With transition-state theory on ωB97M-V//r²SCAN+rVV10, we obtain for the reaction [C4H9O3P]H* + MoO2Cl2 → [C4H9O3P]MoO2Cl* + HCl at a full inhibitor layer of butylphosphonic acid (bound by BuPO3H2 + OH* → PC4H10O3* + H2O; 3.4 per nm²), less one molecule per cell, on amorphous SiO$_{2}$ with 4.1 OH/nm² (at a gas pressure of 10 Pa, in a 1.45 nm² simulation cell) (remark: not checked against measurements; a chelated product may be lower; one patch of a glass that a learned potential made; the slab has a lower form; with estimated vibrations) a log10 of the net rate per site in s⁻¹, ignoring competing reactions (250 °C) of 4.2, a log10 of the net rate per site in s⁻¹, ignoring competing reactions (400 °C) of 3.9 and a log10 of the net rate per site in s⁻¹, ignoring competing reactions (550 °C) of 3.6. Calculations on the reaction [C4H9S]* + RuCp2 → C5H5* + [C4H9S]Ru(C5H5) (RuCp2 = bis(cyclopentadienyl)ruthenium) at a full inhibitor layer of butanethiol (bound by BuSH → C4H9S* + ½ H2; 5.7 per nm²), less one molecule per cell, on pristine Ru(0001) (at a gas pressure of 10 Pa, in a 1.57 nm² simulation cell) with transition-state theory on rev-vdW-DF2//r²SCAN+rVV10 (remark: not checked against measurements; from a constrained structure, not a true saddle; includes a rearrangement of the surface; the final products' energy is unknown; the top may be a constrained point on the way into the layer; with estimated vibrations) yield a log10 of the net rate per site in s⁻¹, ignoring competing reactions (150 °C) of -27.6, a log10 of the net rate per site in s⁻¹, ignoring competing reactions (250 °C) of -22.4 and a log10 of the net rate per site in s⁻¹, ignoring competing reactions (350 °C) of -18.8. With transition-state theory on r²SCAN+rVV10, we obtain for the reaction [C6H4N3]* + Ru(tmm)(CO)3 → [C6H4N3]Ru(tmm)(CO)2* + CO (Ru(tmm)(CO)3 = tricarbonyl(trimethylenemethane)ruthenium) at a full inhibitor layer of benzotriazole (bound by benzotriazole + NH2* → C6H4N3* + NH3; 3.4 per nm²), less one molecule per cell, on amorphous Si$_{3}$N$_{4}$ surface with 4.3 NH$_{2}$ nm⁻² and 4.3 NH nm⁻² (at a gas pressure of 10 Pa, in a 1.16 nm² simulation cell) (remark: not checked against measurements; from a constrained structure, not a true saddle; its edge-sharing tetrahedra may be unusually reactive; one patch of a glass that a learned potential made; the slab has a lower form; with estimated vibrations) a log10 of the net rate per site in s⁻¹, ignoring competing reactions (150 °C) of -15.9, a log10 of the net rate per site in s⁻¹, ignoring competing reactions (250 °C) of -12.9 and a log10 of the net rate per site in s⁻¹, ignoring competing reactions (350 °C) of -10.9.